First-principles data

Calculations on neutral interstitial B in MgCu9In2 (C2/m, monoclinic) (36-atom simulation cell, with respect to the elemental phases) with DFT (PBEsol) (remark: doubtful: it relaxed to a cell whose proportions differ from the given one's by over 8%) yield a defect formation energy of 1.4 eV.
With N12, we obtain for a neutral Ga monovacancy (site 2 of 2) in InGa2B2Sb5 (Cm, monoclinic) (30-atom simulation cell, with respect to the elemental phases) (remark: doubtful: it includes the strain energy of another functional's geometry) a defect formation energy of 1.1 eV.